Computed values

HSE06 predicts that a (10-10) slab of Pt-Ag compound PtAg5 (P-62m, hexagonal) (thickness t = 12.8 Å) has a theoretical E_gap of 0.00 eV. SG4 gives MgPdF6 (magnesium palladium fluoride) (R-3, rhombohedral) a theoretical E_gap of 1.93 eV.